Calculated properties

At the HSE06 level, NbW₄Mo₂(100) surface in Fmm2 (7.9 Å thin film) shows a mean density of states in a window of roughly ±0.2 eV centred on EF of 0.636 states/eV per atom.

At the HSE06 level, ordered MgIn₀.₇₅Ga₀.₂₅ in P4/mmm shows a mean density of states in a window of roughly ±0.2 eV centred on EF of 0.320 states/eV per atom.

According to r2SCAN, Ta_Hf in a sheet of HfSHBr (sublattice concentration 1/9) has a ΔE_sub of 3.30 eV.

At the vdW-DF2 level, Pb_Si in thortveitite (scandium pyrosilicate) (sublattice concentration 1/6) shows a theoretical largest energy gap near the Fermi level of 2.105 eV and a theoretical E_gap (HOMO-LUMO) of 2.105 eV.

According to HSE06, ScRuPtSn in I4̄m2 has a theoretical bandgap energy of 0.00 eV.

At the r2SCAN level, Pd₂InSb(001) surface in P2₁/c (6.1 Å thin film) shows a mean density of states in a window of roughly ±0.2 eV centred on EF of 0.329 states/eV per atom.

At the PBEsol level, ordered Pt₅In₀.₅Ga₂.₅ in P2/m shows a V/N of 15.1 A^3/atom.

At the PBEsol level, a neutral Se vacancy in Pd3NiSe4 in P42/m (32-atom cell) (remark: doubtful: the average over energy may be far from the value at the Fermi level itself, and can even change the other way) shows a mean density of states in a window of roughly ±0.4 eV centred on EF of 0.385 states/eV per atom.

At the r2SCAN level, a (0001) film of Y4Ru2Ag (about 8 Å thick (on the ordered crystal's own axes), with Gd for the outermost Y) shows a mean density of states in a window of roughly ±0.2 eV centred on EF of 0.523 states/eV per atom, a spin polarization P close to the Fermi level of 33.33 % and a maximum site-projected spin moment of 6.925 Bohr magnetons.

At the WC level, Mg₆S₅Se(010) surface in C2/m (11.1 Å thin film) shows an ionization energy of 5.08 eV.

According to HSE06, Ti2IrGe2 in P4/mnc has a mean density of states in a window of roughly ±0.4 eV centred on EF of 0.467 states/eV per atom.

At the r²SCAN+SOC level, a (010)-oriented surface of barium magnesium tetrafluoride (BaMgF₄) in Cmcm (14.4 Å thin film) shows an ionization energy of 8.72 eV.

At the MS-B86bl level, neutral V_Zr in ZrTi₄N₂ in R3̄m (28-site supercell) shows a mean density of states in a window of roughly ±0.4 eV centred on EF of 0.798 states/eV per atom.

According to rev-vdW-DF2, BaCaPb(101) surface in P4/nmm (17.8 Å thin film) has a γ_surf of 0.81 J m⁻².

According to PBEsol, Ti substituting for Nb in NbRu2Ni in P4/mmm (1 in 8) has a ΔE_sub of -0.34 eV.

According to r2SCAN, a (101)-oriented surface of manganese aluminum (MnAl) in I4₁/amd (9.9 Å thin film) has a mean density of states in a window of roughly ±0.2 eV centred on EF of 0.487 states/eV per atom, a spin polarization P close to the Fermi level of -29.68 % and a maximum site-projected spin moment of 3.799 Bohr magnetons.

At the PBEsol level, neutral V_Sn (site 3 of 3) in La₂Ir₃PtSn₄ in P4̄m2 (30-atom cell, μi = μi(pure element)) shows a defect formation enthalpy ΔHf of 2.60 eV.

At the HSE03 level, CaCu₂GaGe(100) surface in Imm2 (12.0 Å thin film) (remark: doubtful: it includes the strain energy of another functional's geometry) shows a γ_surf of 1.00 J m⁻².

At the r2SCAN level, TaNbSnO₆ in Cm shows a CBM effective mass of 1.02 m_0.

According to PBEsol, TaCo₄Ga₃ in I4/mmm has a B0 of 210 GPa.

According to PBEsol, a neutral C interstitial in TaRhP in P31m (27-atom cell, from the pure elements) has a defect formation enthalpy ΔHf of 1.90 eV.

According to HSE06, the (10-10) surface of BeZn2STe2 in P63mc (10.4 Å film) has a ⟨dNN⟩ of 2.348 Å, a film thickness (nucleus to nucleus) of 9.123 Å and a shortest nearest-neighbor distance of 1.949 Å.

At the MACE-MPA-0 (machine-learned potential) level, NiAs-type barium monoxide(112̄0) surface in P6₃/mmc (7.5 Å thin film) shows a γ_surf of 0.48 J m⁻².

According to r2SCAN, the (010) surface of Rh2Pd13 in P-1 (11.6 Å film) has a mean density of states in a window of roughly ±0.2 eV centred on EF of 1.159 states/eV per atom and a spin polarization P close to the Fermi level of -56.32 %.